DFT results

Crystal, Space group, System, Functional, Remark, Volume [Å³/atom]
Ti3NbAl8, Cm, -, PBEsol, -, 15.7
CoNi2RhRu2, "Cm, #8", at p = 8 GPa, r²SCAN, doubtful, 11.9
Ru2Al3, I4/mmm, at 5 GPa, PBEsol, -, 13.1
Pb4Se5Sn, "R-3m, #166", -, HSE06, -, 28.9